DFT results

| Crystal | Space group | Case | Method | Remark | Result |
|---|---|---|---|---|---|
| Au2Ni3CoMn2N | Fmm2, orthorhombic | - | HSE06 | doubtful: it includes the strain energy of another functional's geometry | formation enthalpy -0.13 eV atom⁻¹ |
| Ti2Pt | I4/mmm | (100) surface, 7.8 Å film | rev-vdW-DF2 | - | E_vac − E_F 3.90 eV |
| Sc3GeN(100) slab | P4/mbm, tetragonal | 6.1 Å thin film | PBEsol | - | specific surface energy 1.52 J/m^2 |
| HgCd3S2Se2(11-20) slab | R3m, rhombohedral | 6.3 Å thin film | HSE06 | - | specific surface energy 0.33 J/m^2 |
| Cu3PtSr2As4 | P-4m2, tetragonal | Pb_As (site 2 of 3), dopant: Pb, 6.25% | r2SCAN | - | lattice parameter along the a axis 4.392 angstrom; length of lattice vector c 9.989 angstrom; average bond length at the dopant site (4 nearest neighbors) 2.680 angstrom; relative variation of the volume per atom 1.729 % |
| In4Rh6NbTi | I4/mmm, tetragonal | - | r2SCAN | - | atomic volume 16.3 Å3/atom |
| Ga3PAs2 | Pm, monoclinic | V_As^{×} (site 4 of 4), 24 atoms per supercell, pure elements as reference | HSE06 | doubtful: it includes the strain energy of another functional's geometry | formation energy E_f 3.51 eV |
| Ti6CoCu | I4/mmm | - | PBEsol | - | atomic volume 14.8 Å3/atom |